optB88-vdW//rev-vdW-DF2 run on reaction ScCp3(g) + 1/2 Si3H8(g) → ScSi(s) + 1/2 cyclo[CH(SiH3)CHCHCHCH](g) + 5/2 CpH(g) (remark: this method missed its lab check, putting depositions too far uphill) finished: ZPE-uncorrected reaction energy (electronic energies only) = 1.49 eV, free energy of reaction, ΔGr, at 200 °C and a partial pressure of 1 bar for each gas = 0.45 eV, free energy of reaction, ΔGr, at 300 °C and a partial pressure of 1 bar for each gas = 0.23 eV, free energy of reaction, ΔGr, at 400 °C and a partial pressure of 1 bar for each gas = 0.02 eV